At the PBEsol (partly with r2SCAN force constants) + T-matrix and Boltzmann transport level, the Mn_Si defect in diamond cubic Si in Fd-3m (q = +1, 2 unpaired spins, without phonon-carrier scattering) (remark: the same calculation in r2SCAN missed its lab check on dopants that give free carriers; leaves out scattering by the defect's spin or reorientation; from a small supercell, whose images affect the defect strongly; sensitive to a small gap between the defect's levels) shows a defect concentration nd that lowers κL by 10% at room temperature of 4.9e+18 per cm³ and a defect concentration nd that lowers κL by 50% at room temperature of 1e+20 per cm³. According to r2SCAN + T-matrix and Boltzmann transport, the P_Al defect in zinc-blende AlSb (charge state +1, 1 unpaired electron, free-carrier scattering neglected) (remark: this method missed its lab check on dopants that give free carriers; the defect's scattering is probably a little low; leaves out scattering by the defect's spin or reorientation) has a defect concentration nd that lowers κL by 10% at room temperature of 4.3e+18 per cm³ and a defect concentration nd that lowers κL by 50% at room temperature of 5.8e+19 per cm³. According to HSE06 (partly with r2SCAN force constants) + T-matrix and Boltzmann transport, the P_O defect in rutile O2Sn (defect charge +3, off-center P resembling an interstitial next to a vacancy, scattering by free carriers excluded, mean over crystal directions) (remark: the same calculation in r2SCAN missed its lab check on dopants that give free carriers; the defect's scattering is probably a little low) has a defect concentration nd that lowers κL by 10% at room temperature of 5.2e+18 per cm³ and a defect concentration nd that lowers κL by 50% at room temperature of 7.2e+19 per cm³.